| crystal | case | theory | remark | result |
|---|---|---|---|---|
| splitting of the silicon–hydrogen bond of SiH(GeH3)2–H (a cluster mimicking SiGe) by solvent water | 3 further explicit waters, in pure water, direct path with no adduct | ωB97M-V/C-PCM//B3LYP-D4 | this method missed its lab check; the change with temperature is unreliable | log10 of the Eyring rate per bond in s⁻¹ (80 °C, in pure water) -9.0; log10 of the Eyring rate per bond in s⁻¹ (160 °C, in pure water) -6.6 |
| aqueous hydrolysis of the Si-N bond of Si(NHSiH3)2F-NHSiH3 (Si3N4 cluster model) assisted by ethylenediamine (EDA) | 3 further explicit waters, etchant at 1 mol/L, associative path | r²SCAN-D4/SMD//B3LYP-D4 | this method missed its lab check; the change with temperature is unreliable; ωB97M-V's Si-N barriers are far below those from measured etch rates | log10 of the Eyring rate per bond in s⁻¹ (80 °C, 1 mol/L of etchant) 4.8 |
| aqueous cleavage of the Si-H bond of Si-H at a corner of a ten-atom cage cut from silicon and capped with H, as on a (111) face (a cluster model of silicon) by HF2⁻ | 3 further explicit waters, etchant at 1 mol/L, associative path | LC-ωPBE-D3(BJ)/SMD//B3LYP-D4 | this method missed its lab check; the change with temperature is unreliable | log10 of the Eyring rate per bond in s⁻¹ (80 °C, 1 mol/L of etchant) -8.6 |
| aqueous cleavage of the B-N bond of B(OH)2-NHB(NH2)2 (a cluster model of boron nitride) by water | 3 further explicit waters, in pure water, associative path | r²SCAN-D4/SMD//B3LYP-D4 | this method missed its lab check; the change with temperature is unreliable | log10 of the Eyring rate per bond in s⁻¹ (80 °C, in pure water) 1.1; log10 of the Eyring rate per bond in s⁻¹ (160 °C, in pure water) 1.5 |
| splitting of the silicon model compound SiH2(SiH3)-SiH3 at the Si-Si bond by the F⁻ anion in water | 3 further explicit waters, etchant at 1 mol/L, associative path | r²SCAN-D4/SMD//B3LYP-D4 | this method missed its lab check; the change with temperature is unreliable; rough, as its top isn't a saddle | log10 of the Eyring rate per bond in s⁻¹ (80 °C, 1 mol/L of etchant) -3.9 |
| cleavage of the Si–N bond of the silicon nitride cluster model Si(OH)3-NH2 by HF in aqueous solution | 3 further explicit waters, etchant at 1 mol/L, associative path | PBE0-D3(BJ)/SMD//B3LYP-D4 | this method missed its lab check; the change with temperature is unreliable; ωB97M-V's Si-N barriers are far below those from measured etch rates | log10 of the Eyring rate per bond in s⁻¹ (80 °C, 1 mol/L of etchant) 9.9 |
| the aqueous cleavage of the Si-H bond of Si(GeH3)2F-H (a cluster model of SiGe) by water | 3 further explicit waters, in pure water, associative path | ωB97M-V/C-PCM//B3LYP-D4 | this method missed its lab check; the change with temperature is unreliable | log10 of the Eyring rate per bond in s⁻¹ (80 °C, in pure water) -0.9; log10 of the Eyring rate per bond in s⁻¹ (160 °C, in pure water) 0.2 |
| the aqueous cleavage of the Ge-Ge bond of Ge(SiH3)2(OH)-GeH3 (a cluster model of SiGe) by OH⁻ | 3 further explicit waters, etchant at 1 mol/L, associative path | ωB97M-V/C-PCM//B3LYP-D4 | this method missed its lab check; the change with temperature is unreliable; ωB97M-V's barriers for Ge and SiGe are far above those from measured etch rates | log10 of the Eyring rate per bond in s⁻¹ (80 °C, 1 mol/L of etchant) -0.8 |
| H2PO4⁻-induced splitting of the Si–N bond of the water-solvated silicon nitride cluster Si(NH2)3-NH2 | 3 further explicit waters, etchant at 1 mol/L, associative path | PBE0-D3(BJ)/SMD//B3LYP-D4 | this method missed its lab check; the change with temperature is unreliable; ωB97M-V's Si-N barriers are far below those from measured etch rates | log10 of the Eyring rate per bond in s⁻¹ (80 °C, 1 mol/L of etchant) 7.2; log10 of the Eyring rate per bond in s⁻¹ (160 °C, 1 mol/L of etchant) 6.5 |
| silicon oxidation by aqueous H2O2 in the cluster approximation (Si-Si bond of Si(OH)F2-SiH3) | 3 further explicit waters, etchant at 1 mol/L, multistep oxidation | ωB97M-V/C-PCM//B3LYP-D4 | this method missed its lab check; the change with temperature is unreliable | log10 of the Eyring rate per bond in s⁻¹ (80 °C, 1 mol/L of etchant) -1.2 |
| acidic Si–O hydrolysis (cluster: Si(OH)3-OSiH3, model for: SiO2, etchant: aq. H3O⁺) | no further explicit waters, etchant at 1 mol/L, associative path | PBE0-D3(BJ)/SMD//B3LYP-D4 | this method missed its lab check; the change with temperature is unreliable; with so few waters the separated reactants lie too high, so the etchant seems too reactive | log10 of the Eyring rate per bond in s⁻¹ (80 °C, 1 mol/L of etchant) 0.6; log10 of the Eyring rate per bond in s⁻¹ (160 °C, 1 mol/L of etchant) 1.9 |
| the aqueous cleavage of the Sc-O bond of Sc(OH)2(H2O)-OSc(OH)2(H2O) (a cluster model of Sc2O3) by HCl | 3 further explicit waters, etchant at 1 mol/L, its parts already together, a path on which the metal first binds the new group | PBE0-D3(BJ)/SMD//B3LYP-D4 | this method missed its lab check; the change with temperature is unreliable; the metal has fewer neighbors than in many solids, so may react far more easily than its film; the metal may hold too few waters; ωB97M-V's barriers on metals are below measured ones; forms with a further bridge, which can be much lower, were left out | log10 of the Eyring rate per bond in s⁻¹ (80 °C, 1 mol/L of preassociated etchant) 5.0 |
| aqueous cleavage of the Si-Si bond of Si(OSiH3)3-SiH3 (a cluster model of silicon under its native oxide) by water | 3 further explicit waters, in pure water, associative path | LC-ωPBE-D3(BJ)/SMD//B3LYP-D4 | this method missed its lab check; the change with temperature is unreliable | log10 of the Eyring rate per bond in s⁻¹ (80 °C, in pure water) -7.3; log10 of the Eyring rate per bond in s⁻¹ (160 °C, in pure water) -5.1 |
| the aqueous cleavage of the Si-N bond of Si(NH2)(OH)2-N(SiH3)2 (a cluster model of silicon nitride) by H3PO4 | 3 further explicit waters, etchant at 1 mol/L, associative path | r²SCAN-D4/SMD//B3LYP-D4 | this method missed its lab check; the change with temperature is unreliable; probably overstates the barrier, as another protonated group would leave first; ωB97M-V's Si-N barriers are far below those from measured etch rates | log10 of the Eyring rate per bond in s⁻¹ (80 °C, 1 mol/L of etchant) 7.4; log10 of the Eyring rate per bond in s⁻¹ (160 °C, 1 mol/L of etchant) 7.9 |
| the aqueous cleavage of the Si-Si bond of SiH(SiH3)2-SiH3 (a cluster model of silicon) by HF with H3O⁺ | 3 further explicit waters, etchant at 1 mol/L, its parts already together, associative path | LC-ωPBE-D3(BJ)/SMD//B3LYP-D4 | this method missed its lab check; the change with temperature is unreliable | log10 of the Eyring rate per bond in s⁻¹ (80 °C, 1 mol/L of preassociated etchant) -12.6 |
| aqueous cleavage of the Ga-O bond of [Ga(OH)3-OSi(OH)3]⁻ (a cluster model of a silicate of Ga) by HF with H3O⁺ | 3 further explicit waters, etchant at 1 mol/L, its parts already together, a path on which the metal first binds the new group | LC-ωPBE-D3(BJ)/SMD//B3LYP-D4 | this method missed its lab check; the change with temperature is unreliable; the metal has fewer neighbors than in many solids, so may react far more easily than its film; the metal may hold too few waters; ωB97M-V's barriers on metals are below measured ones; forms with a further bridge, which can be much lower, were left out | log10 of the Eyring rate per bond in s⁻¹ (80 °C, 1 mol/L of preassociated etchant) 8.8 |
| aqueous cleavage of the Sn-O bond of Sn(OH)3-OSn(OH)2CH3 (a cluster model of a tin-oxo resist) by acid hydrolysis with H3O⁺ | 3 further explicit waters, etchant at 1 mol/L, hydrolysis | PBE0-D3(BJ)/SMD//B3LYP-D4 | this method missed its lab check; the change with temperature is unreliable; the metal has fewer neighbors than in many solids, so may react far more easily than its film; the metal may hold too few waters; ωB97M-V's barriers on metals are below measured ones; forms with a further bridge, which can be much lower, were left out | log10 of the Eyring rate per bond in s⁻¹ (80 °C, 1 mol/L of etchant) 5.4; log10 of the Eyring rate per bond in s⁻¹ (160 °C, 1 mol/L of etchant) 6.8 |
| Si–N bond cleavage in Si(OH)3-NHCH3 (a cluster model of SiCN) by HF together with H3O⁺ in aqueous solution | 3 further explicit waters, etchant at 1 mol/L, its parts already together, associative path | PBE0-D3(BJ)/SMD//B3LYP-D4 | this method missed its lab check; the change with temperature is unreliable; ωB97M-V's Si-N barriers are far below those from measured etch rates | log10 of the Eyring rate per bond in s⁻¹ (80 °C, 1 mol/L of preassociated etchant) 7.2 |
| aqueous-phase oxidation of Ga(OH)2(H2O)-PH2 (a model cluster for GaP) with Cl2 at the Ga-P bond | 3 further explicit waters, etchant at 1 mol/L, multistep oxidation | LC-ωPBE-D3(BJ)/SMD//B3LYP-D4 | this method missed its lab check; the change with temperature is unreliable; rough, as its top isn't a saddle; the metal has fewer neighbors than in many solids, so may react far more easily than its film; the metal may hold too few waters; ωB97M-V's barriers on metals are below measured ones | log10 of the Eyring rate per bond in s⁻¹ (80 °C, 1 mol/L of etchant) 10.5 |
| HF-induced splitting of Si(OH)3-OSiH3 (SiO2 model cluster) at its Si–O bond under aqueous conditions | 3 further explicit waters, etchant at 1 mol/L, associative path | r²SCAN-D4/SMD//B3LYP-D4 | this method missed its lab check; the change with temperature is unreliable | log10 of the Eyring rate per bond in s⁻¹ (80 °C, 1 mol/L of etchant) 4.0 |
| H3PO4-induced splitting of In(OH)F(H2O)-OIn(OH)2(H2O) (In2O3 model cluster) at its In–O bond under aqueous conditions | 3 further explicit waters, etchant at 1 mol/L, a path on which the metal first binds the new group | r²SCAN-D4/SMD//B3LYP-D4 | this method missed its lab check; the change with temperature is unreliable; the metal has fewer neighbors than in many solids, so may react far more easily than its film; the metal may hold too few waters; ωB97M-V's barriers on metals are below measured ones; forms with a further bridge, which can be much lower, were left out | log10 of the Eyring rate per bond in s⁻¹ (80 °C, 1 mol/L of etchant) 6.4; log10 of the Eyring rate per bond in s⁻¹ (160 °C, 1 mol/L of etchant) 7.5 |
| Ti–N bond cleavage in Ti(OH)3-NH2 (a cluster model of an oxidized titanium nitride surface) by HCl in aqueous solution | 3 further explicit waters, etchant at 1 mol/L, its parts already together, a path on which the metal first binds the new group | LC-ωPBE-D3(BJ)/SMD//B3LYP-D4 | this method missed its lab check; the change with temperature is unreliable; a lower path may exist; the metal has fewer neighbors than in many solids, so may react far more easily than its film; the metal may hold too few waters; ωB97M-V's barriers on metals are below measured ones | log10 of the Eyring rate per bond in s⁻¹ (80 °C, 1 mol/L of preassociated etchant) -5.1 |
| aqueous cleavage of the Si-O bond of SiF3-OSiH3 (a cluster model of SiO2) by water (helped by NH4⁺) | 3 further explicit waters, etchant at 1 mol/L, associative path | r²SCAN-D4/SMD//B3LYP-D4 | this method missed its lab check; the change with temperature is unreliable | log10 of the Eyring rate per bond in s⁻¹ (80 °C, 1 mol/L of etchant) 5.8 |
| Si-Si bond cleavage in Si(SiH3)2F-SiH3 (a cluster model of silicon) by HF2⁻ in aqueous solution | 3 further explicit waters, etchant at 1 mol/L, associative path | PBE0-D3(BJ)/SMD//B3LYP-D4 | this method missed its lab check; the change with temperature is unreliable; B3LYP-D4 and ωB97M-V disagree, so the saddle may be misplaced | log10 of the Eyring rate per bond in s⁻¹ (80 °C, 1 mol/L of etchant) -1.6 |
| rupture of the Si–H bond in SiH3-H on reaction with F⁻ in aqueous medium | 3 further explicit waters, etchant at 1 mol/L, associative path | PBE0-D3(BJ)/SMD//B3LYP-D4 | this method missed its lab check; the change with temperature is unreliable | log10 of the Eyring rate per bond in s⁻¹ (80 °C, 1 mol/L of etchant) -3.2 |
| aqueous cleavage of the P-O bond of PO(OH)2-OSi(OH)3 (a cluster model of phosphosilicate glass) by F⁻ | 3 further explicit waters, etchant at 1 mol/L, associative path | ωB97M-V/C-PCM//B3LYP-D4 | this method missed its lab check; the change with temperature is unreliable | log10 of the Eyring rate per bond in s⁻¹ (80 °C, 1 mol/L of etchant) -3.5 |
| B-O bond cleavage in [BF(OH)2-OH]⁻ by HF in aqueous solution | 3 further explicit waters, etchant at 1 mol/L, dissociative path | LC-ωPBE-D3(BJ)/SMD//B3LYP-D4 | this method missed its lab check; the change with temperature is unreliable | log10 of the Eyring rate per bond in s⁻¹ (80 °C, 1 mol/L of etchant) 6.1 |
| the aqueous cleavage of the Si-Si bond of SiH2(OH)-SiH2OH (a cluster model of silicon) by OH⁻ | 3 further explicit waters, etchant at 1 mol/L, associative path | LC-ωPBE-D3(BJ)/SMD//B3LYP-D4 | this method missed its lab check; the change with temperature is unreliable | log10 of the Eyring rate per bond in s⁻¹ (80 °C, 1 mol/L of etchant) 3.8 |
| the aqueous cleavage of the Si-O bond of Si(CH3)(OH)2-OSiH3 (a cluster model of a low-k organosilicate) by water (helped by H2SO4) | 3 further explicit waters, etchant at 1 mol/L, its parts already together, associative path | PBE0-D3(BJ)/SMD//B3LYP-D4 | this method missed its lab check; the change with temperature is unreliable | log10 of the Eyring rate per bond in s⁻¹ (80 °C, 1 mol/L of preassociated etchant) -0.7; log10 of the Eyring rate per bond in s⁻¹ (160 °C, 1 mol/L of preassociated etchant) 0.0 |
| B-O bond cleavage in [B(OH)3-OH]⁻ by HF in aqueous solution | 3 further explicit waters, etchant at 1 mol/L, dissociative path | PBE0-D3(BJ)/SMD//B3LYP-D4 | this method missed its lab check; the change with temperature is unreliable | log10 of the Eyring rate per bond in s⁻¹ (80 °C, 1 mol/L of etchant) 7.8 |
| hydrolytic cleavage of the aluminum–nitrogen bond of the AlN model compound Al(OH)2(H2O)-NHAl(OH)2(H2O) facilitated by aqueous NH3 | 3 further explicit waters, etchant at 1 mol/L, hydrolysis | PBE0-D3(BJ)/SMD//B3LYP-D4 | this method missed its lab check; the change with temperature is unreliable; the metal has fewer neighbors than in many solids, so may react far more easily than its film; the metal may hold too few waters; ωB97M-V's barriers on metals are below measured ones; forms with a further bridge, which can be much lower, were left out | log10 of the Eyring rate per bond in s⁻¹ (80 °C, 1 mol/L of etchant) 4.5 |
| Zn-O bond-breaking reaction between HCl and Zn(OH)(H2O)2-OGa(OH)2(H2O) in water (model cluster for oxides of In, Ga, Zn or Sn, including IGZO and ITO) | 3 further explicit waters, etchant at 1 mol/L, its parts already together, a path on which the metal first binds the new group | ωB97M-V/C-PCM//B3LYP-D4 | this method missed its lab check; the change with temperature is unreliable; the metal has fewer neighbors than in many solids, so may react far more easily than its film; the metal may hold too few waters; ωB97M-V's barriers on metals are below measured ones; forms with a further bridge, which can be much lower, were left out | log10 of the Eyring rate per bond in s⁻¹ (80 °C, 1 mol/L of preassociated etchant) 9.7 |